Computed values

According to HSE06, NaAgZnSnS₄ [#82] has a ΔE_mix vs. I4̄2m Ag₂ZnSnS₄ and I4̄2m Na₂ZnSnS₄ of -1.711 meV per atom.